bare buckled-dimer Ge(100), p(2×2) cell, following HBr adsorption to 0.8 × 10¹⁴ molecules cm⁻², periodic surface cell, 1.28 nm² in area by r²SCAN+rVV10 (remark: from a provisional projection) → mean ICOHP of the intact back bonds to Ge before the modification (surface Ge bonded to 1 Br of the added atoms) -4.58 eV, mean ICOHP of the intact back bonds to Ge after the modification (surface Ge bonded to 1 Br of the added atoms) -4.95 eV